PBEsol gives a neutral Ge-on-Pd antisite in Heusler LiPd2Ge in Fm-3m (32-atom cell, from the pure elements) (remark: doubtful) an E_form of 1.08 eV.
r2SCAN gives a neutral vacancy on the nitrogen sublattice (V_N) (3-fold site) in NaSi2N3 in No. 8 (36-atom cell, chemical potentials of the pure elements) (remark: doubtful) an E_form of 6.05 eV.
r2SCAN+D4 gives a neutral Al vacancy (next to 6 Al and 6 Cu) in η2-AlCu in C2/m (30-atom cell, Cu-rich) (remark: doubtful: it includes the strain energy of another functional's geometry) an E_form of 0.87 eV.
LAK predicts that neutral interstitial gallium (Ga_i) in Ga3AsSb2 in No. 156 (24-atom cell, chemical potentials of the pure elements) (remark: doubtful: it includes the strain energy of another functional's geometry) has an E_form of 2.90 eV.
PET-MAD-S 1.6 (machine-learned potential) predicts that a neutral vacancy on the selenium sublattice (V_Se) (site 1 of 2) in Hf2SSeTe2 in No. 8 (24-atom cell, chemical potentials of the pure elements) (remark: doubtful: it includes the strain energy of another functional's geometry) has an E_form of 4.16 eV.
PBE+D3(BJ) predicts that neutral phosphorus on the aluminum site (P_Al) in Al2PAs in No. 115 (32-atom cell, chemical potentials of the pure elements) (remark: doubtful: it includes the strain energy of another functional's geometry) has an E_form of 2.75 eV.
LDA gives a neutral vacancy on the indium sublattice (V_In) (site 1 of 2) in InAl2Sb3 in No. 1 (24-atom cell, chemical potentials of the pure elements) (remark: doubtful: it includes the strain energy of another functional's geometry) an E_form of 2.64 eV.
r2SCAN predicts that a neutral vacancy on the tungsten sublattice (V_W) in MoW2N3 in No. 155 (24-atom cell, chemical potentials of the pure elements) has an E_form of -2.41 eV.
MACE-MPA-0 (machine-learned potential) predicts that a neutral Ga-on-In antisite in In2GaAlO6 in P-6m2 (30-atom cell, from the pure elements) has an E_form of -0.35 eV.
PBE gives a neutral vacancy on the indium sublattice (V_In) in In2AlAs3 in No. 119 (30-atom cell, chemical potentials of the pure elements) an E_form of 3.33 eV.
r2SCAN+SOC predicts that a neutral Mo-on-Ge antisite (next to 3 Ge, 3 Mo, 2 Si and 2 W) in W2MoGe2Si4 in Cm (27-atom cell, from the pure elements) (remark: doubtful: it includes the strain energy of another functional's geometry) has an E_form of 2.53 eV.
r2SCAN predicts that neutral lithium at an interstitial site (Li_i) in LaYH6O6 in No. 174 (28-atom cell, chemical potentials of the pure elements) has an E_form of 0.63 eV.
PBE predicts that a neutral H interstitial in zinc-blende InSb in F-43m (32-atom cell, Sb-rich) (remark: doubtful) has an E_form of 0.96 eV.
PBE predicts that neutral sodium on the niobium site (Na_Nb) in Na2TaNbO6 in No. 148 (40-atom cell, chemical potentials of the pure elements) has an E_form of 13.20 eV.
PBE+D3(BJ) gives neutral antimony on the gallium site (Sb_Ga) (next to 2 As and 2 Sb) in Ga3As2Sb in No. 8 (30-atom cell, chemical potentials of the pure elements) (remark: doubtful: it includes the strain energy of another functional's geometry) an E_form of 2.12 eV.
vdW-DF-cx gives a neutral vacancy on the tellurium sublattice (V_Te) in PtSeTe in No. 156 (27-atom cell, chemical potentials of the pure elements) (remark: doubtful: it includes the strain energy of another functional's geometry) an E_form of 2.23 eV.
PBE+D2 predicts that a neutral vacancy on the selenium sublattice (V_Se) (site 1 of 3) in NbMoSSe3 in No. 156 (24-atom cell, chemical potentials of the pure elements) (remark: doubtful: it includes the strain energy of another functional's geometry) has an E_form of 2.36 eV.
PET-OMat-S (machine-learned potential) predicts that neutral chromium on the niobium site (Cr_Nb) in NbCrN in No. 129 (24-atom cell, chemical potentials of the pure elements) has an E_form of 1.50 eV.
LDA predicts that neutral interstitial carbon (C_i) in 2H graphite (carbon) (48-atom cell, chemical potentials of the pure elements) (remark: doubtful: it includes the strain energy of another functional's geometry) has an E_form of 7.07 eV.
PBEsol gives a neutral vacancy on the lanthanum sublattice (V_La) in FeB-type lanthanum monosilicide in No. 62 (32-site supercell, μ_Si at the Si-rich limit) an E_form of 1.58 eV.
LDA predicts that a neutral vacancy on the copper sublattice (V_Cu) in infinite-layer CaCuO2 (32-atom cell, chemical potentials of the pure elements) (remark: doubtful) has an E_form of 1.72 eV.
PBE predicts that a neutral vacancy on the sulfur sublattice (V_S) in Ga2S2Te in No. 109 (30-atom cell, chemical potentials of the pure elements) (remark: doubtful: it includes the strain energy of another functional's geometry) has an E_form of 2.03 eV.
LDA predicts that neutral aluminum on the phosphorus site (Al_P) in Al2NP in No. 8 ((10-10) biaxial strain ε = -2.25% (indexed on the ordered crystal's axes), 32 atoms per cell, elemental reference states) (remark: doubtful: it includes the strain energy of another functional's geometry) has an E_form of 1.98 eV.
r2SCAN predicts that a neutral vacancy on the zirconium sublattice (V_Zr) in SrZrPd2Sb2 in No. 160 (24-atom cell, chemical potentials of the pure elements) (remark: doubtful: it includes the strain energy of another functional's geometry) has an E_form of 3.20 eV.
r2SCAN gives a neutral Ga vacancy (site 4 of 4) in Ga4AlPAs4 in Cm (30-atom cell, from the pure elements) (remark: doubtful: it includes the strain energy of another functional's geometry) an E_form of 4.39 eV.
SCAN gives neutral tungsten on the molybdenum site (W_Mo) (site 3 of 3) in Mo3WS5Se3 in No. 156 (36-atom cell, chemical potentials of the pure elements) (remark: doubtful: it includes the strain energy of another functional's geometry) an E_form of 0.41 eV.
LDA predicts that neutral tin on the germanium site (Sn_Ge) (next to 3 S and 3 Se) in SnGe2SSe2 in No. 156 (24-atom cell, chemical potentials of the pure elements) has an E_form of -0.22 eV.
r2SCAN+rVV10 predicts that a neutral vacancy on the indium sublattice (V_In) (site 3 of 4) in In4Ga3As7 in No. 8 (42-atom cell, chemical potentials of the pure elements) (remark: doubtful: it includes the strain energy of another functional's geometry) has an E_form of 3.47 eV.
r2SCAN gives a neutral vacancy on the platinum sublattice (V_Pt) (next to 12 Pt) in Pt7Au in No. 225 (32-site supercell, μ_Au at the Au-rich limit) an E_form of 1.20 eV.
MACE-MPA-0 (machine-learned potential) gives a neutral vacancy on the platinum sublattice (V_Pt) (6-fold site) in NiPt3Si4 in No. 107 (32-atom cell, chemical potentials of the pure elements) an E_form of 2.00 eV.
PBE gives a neutral vacancy on the tungsten sublattice (V_W) in NbWSe2S2 in No. 156 (24-atom cell, chemical potentials of the pure elements) (remark: doubtful: it includes the strain energy of another functional's geometry) an E_form of 4.90 eV.
r2SCAN+D3(BJ) predicts that neutral interstitial hafnium (Hf_i) in hafnia in No. 164 (27-site supercell, μ_O at the O-rich limit) has an E_form of 11.62 eV.